Calculated properties

## gold (100) surface, bare before adsorption, with 17.8 × 10¹⁴ S atoms/cm² adsorbed, 1.34 nm² supercell
rev-vdW-DF2//r2SCAN+rVV10 results
remark: a rebuilt layer, which a real surface needn't reach; r2SCAN+rVV10 missed its lab check on level shifts
work function: 5.99 eV
change in work function from the unmodified surface: 0.68 eV